Within HSE06 (relaxed in HSE06), a single F-for-O substitution in a low-density model of amorphous InGaZnO4 at 4.75 g/cm³ (O site, d(O–Zn) = 1.95, 2.00, 2.05 Å and d(O–In) = 2.06 Å in the defect-free cell) (remark: a learned potential made the glass; not checked against measurements; one site in one model) is found to have a Fermi level, counted upwards from the conduction band minimum, at which the ion takes two electrons and parts into a neutral O vacancy and a distant ion (charge +1) of 0.51 eV.

one F atom replacing one O atom in amorphous In-Ga-Zn oxide (In:Ga:Zn atomic ratio 10:1:1) (4-fold O site, pre-defect In–O distances 2.11/2.18/2.20/2.44 Å) was studied in HSE06 (relaxed in HSE06) (remark: a learned potential made the glass; not checked against measurements; one site in one model), where its Fermi level, counted upwards from the conduction band minimum, at which the ion takes two electrons and parts into a neutral O vacancy and a distant ion (charge +1) equals 1.02 eV.